First-principles data

We ran r²SCAN on Al segregated at the Σ5 (310)[001] symmetric tilt grain boundary in fcc Rh (substituting for Rh 1.8 Å from the boundary plane, one solute atom per 0.91 nm²) (remark: this method missed its lab check) and found that its segregation energy from a substitutional site in bulk Rh (negative if bound) is -0.15 eV.